Simulation summary

Task: estimate the r2SCAN+rVV10 result for Cu3AgBr4 (space group Pm-3m) (remark: doubtful: it includes the strain energy of another functional's geometry).
Answer: ΔH_mix relative to AgBr (Fm-3m) and CuBr (Fm-3m) 40.22 meV per atom

Task: estimate the GFN1-xTB (tight binding) result for CuAgBr2 (space group P4/mmm) (remark: doubtful: the cell and its end members may not have kept one structure).
Answer: ΔH_mix relative to AgBr (Fm-3m) and CuBr (Fm-3m) 43.54 meV per atom